compound  space group  case  theory  remark  result
Al3Cr  I4/mmm, no. 139  uniaxial strain ε = -1% along [001]  GGA-PBEsol  not the ground state  length of lattice vector a 3.800 Å; unit-cell parameter c 15.79 Å; mass density 3.872 g/cm3; average nearest-neighbor distance 2.687 Å; shortest Cr nearest-neighbour distance 2.687 Å; maximum distance from Cr to its first-shell neighbors 2.757 Å
LaBaNO  R3m, no. 160  (0001) biaxial strain, ε = -1.6%  HSE06 hybrid DFT  -  length of lattice vector a 3.731 Å; unit-cell parameter c 19.23 Å; mass density 6.580 g/cm3; average nearest-neighbor distance 2.588 Å; shortest La nearest-neighbour distance 2.475 Å; maximum distance from La to its first-shell neighbors 2.674 Å